{"compound": "Ag1 Al1 Ru3 Ta3", "space_group": "Pmm2", "system": "lattice parameters set to Mo₃Ru₃AgAl values", "method": "hybrid DFT (HSE06)", "calculated band gap [eV]": 0.00}
{"compound": "C12H10Cl2CdN2O4", "space_group": "P-1", "method": "MACE-MPA-0+D3(BJ) (machine-learned potential)", "remark": "doubtful: it relaxed to a cell whose proportions differ from the given one's by over 8%", "cell volume per atom [Å^3/atom]": 11.5}